DFT results

* Cl at the Σ11(332)[1-10] STGB in bcc Mo, GB solute coverage = 1.07 atoms nm⁻²: PBEsol (remark: the same calculation in r2SCAN missed its lab check) solute segregation energy from its most stable site in bulk Mo to the most favourable segregation site (negative for exothermic segregation) -1.56 eV